Within transition-state theory on r2SCAN+rVV10, MoO2Cl2 adsorbed on a full inhibitor layer of 1,2,4-triazole (bound by triazole + OH* → C2H2N3* + H2O; 3.4 per nm²), less one molecule per cell, on amorphous SiO₂ with 4.1 OH/nm² (1.45 nm² surface unit cell) (remark: not checked against measurements; one patch of a glass that a learned potential made; the slab has a lower form; with estimated vibrations) is found to have an Arrhenius parameter E_a of molecular desorption at 400 °C of 1.08 eV, a log10 of the prefactor of molecular desorption in s⁻¹ at 400 °C of 17.5, a log10[k_des,mol (s⁻¹)] at 250 °C of 7.1, a log10[k_des,mol (s⁻¹)] at 400 °C of 9.4 and a log10[k_des,mol (s⁻¹)] at 550 °C of 10.9.